r2SCAN+rVV10 predicts that NaTl2AcBr6 in P21/c has an electrons per atom (filled shells, Tl 6s) of 1.9, a band centre from the valence band top (filled shells, Tl 6s) of -3.19 eV, an electrons per atom (filled shells, Tl 6p) of 0.8, an electrons per atom (filled shells, Ac 6d) of 1.6, an electrons per atom (filled shells, Ac 5f) of 0.4 and a band centre from the valence band top (filled shells, Ac 5f) of -1.32 eV.